Simulation summary

crystal & space group & case & method & remark & result \\
\hline
zinc-blende aluminium phosphide & - & oxygen substitutional on phosphorus (O_P) & DFT-r2SCAN & - & number of singly occupied orbitals in the +1 charge state 0.0; number of singly occupied orbitals in the 0 charge state 1; number of singly occupied orbitals in the -1 charge state 0.0 \\
polar orthorhombic (Pca21) Hf0.5Zr0.5O2 with Ge on 6.25% of the cation sites & - & clamped to the polar phase's (001) plane at -3% biaxial strain, in its own lowest orientation, one quasi-random Hf15Zr15Ge2O64 cell & r2SCAN+rVV10 & - & mean atomic charge of Ge from Bader analysis 2.52 e; mean atomic charge of Hf from Bader analysis 2.73 e; mean atomic charge of Zr from Bader analysis 2.69 e; mean atomic charge of O from Bader analysis -1.35 e \\
molecular O2 at an interstitial site in a-In-Zn-O (In:Zn atomic ratio 2:1) & - & site bordering a void, geometry at charge 0: spin-triplet O2, one O without metal bonds, the other with d(O–In) = 2.56 Å & DD-PBE0 & a learned potential made the glass; not checked against measurements, and a related check on crystals missed; one site in one model & E_CBM - E(0/2-) 0.61 eV; E_CBM - E(0/-) 0.46 eV; E_CBM - E(-/2-) 0.75 eV \\
Si dangling bond (backed by three O) with added CH3 near the interface of SiO2 on Si(001) & - & in the amorphous SiO2, 3.1 Å away from interface 1 & DFT-r2SCAN & one site in one model; this method missed its lab check & d(C-H), q = 0 1.089 Å; harmonic C-H bond-stretching frequency, q = 0 3113 cm⁻¹; fundamental C-H stretch frequency (anharmonic), charge state 0 3001 cm⁻¹; harmonic C–D stretching frequency, charge state 0 2285 cm⁻¹; anharmonic C-D stretch wavenumber at charge state 0 2224 cm⁻¹ \\
Ca-doped tetragonal (P42/nmc) HfO2 with Ca on 3.12% of cation sites and compensating vacancies on 1.56% of O sites & - & epitaxially strained to the (001) plane of the polar phase at 0% biaxial strain, in its own lowest-energy orientation, single Hf31CaO63 SQS & r2SCAN+rVV10 & - & mean atomic charge of Ca from Bader analysis 1.58 e; mean atomic charge of Hf from Bader analysis 2.73 e; mean atomic charge of O from Bader analysis -1.37 e \\
bimolecular surface reaction of Al(CH3)2 and RhF6 adsorbates to Al(CH3)2F and RhF5 adsorbates on the (111) face of rhodium & - & - & r2SCAN+rVV10//rev-vdW-DF2 & this method puts whole depositions too far uphill; the energy of spin polarization is rev-vdW-DF2's; the slab's lower magnetic state isn't used & reaction energy E_rxn, non-interacting separate adsorbates -3.04 eV \\
amorphous HfO2 between Ru(0001) electrodes & - & Ru atom (bonded to 1 O at 2.17 Å, 9 Ru at 2.62 to 2.75 Å and 1 Hf at 3.57 Å; in the electrode's outer plane) in a stack & r2SCAN ΔSCF & atoms' shifts narrowly missed their lab check; one small model of the interface; the stack has a lower, rebuilt form & Ru 3d chemical shift with respect to RuO4 vapour (solid's binding energy from the Fermi level, vapour's from the vacuum level) -15.37 eV; Ru 3d core-level shift relative to the mean binding energy inside the electrode -0.23 eV \\
gas-phase reaction CH3C(O)OH + Si(CH3)(OSiH3)3 → CH4 + Si(OSiH3)3(OC(O)(CH3)) & - & second reactant: a molecular model of a methyl; surface modeled: a low-k organosilicate & PW6B95-D3(BJ)//ωB97X-D3(BJ) & not checked against measurements & enthalpy barrier at 298 K with respect to the free reactants on the singlet potential energy surface 140.7 kJ/mol \\
reactant complex of the gas-phase oxidative addition Rh(MeCp) + NH3 → RhH(MeCp)(NH2) & - & total spin 1 & PBE0-D3(BJ)//ωB97X-D3(BJ) & not checked against measurements & enthalpy relative to the separated reactants at 298 K -105.5 kJ/mol \\
vitreous SiO2 & - & one Ne atom, most stable site in a single supercell, center 2.82 Å from the nearest unperturbed host atom, shortest guest–host distance d(Ne–O) = 2.84 Å, static & r2SCAN+rVV10 & a learned potential made the glass & highest harmonic eigenfrequency of the guest with the glass immobilised 100 cm⁻¹; 2nd highest harmonic frequency from the guest-only partial Hessian 60 cm⁻¹; 3rd highest harmonic normal-mode frequency of the gas species with the glass network fixed 40 cm⁻¹ \\
zinc-blende CdS & F-43m & interstitial Cu & DD-RSH-CAM & a lower state may be missing; less sure for a partly filled d or f shell; this method missed its lab check & E(2+/+) - E_VBM 0.52 eV; E_CBM - E(2+/+) 2.16 eV \\
gas-phase dissociative ionization e⁻ + GaMe2(NCO) → GaMe2⁺ + NCO + 2 e⁻ & - & - & ωB97M-V//ωB97X-D3(BJ) & not checked against measurements & thermochemical onset at 0 K 10.55 eV \\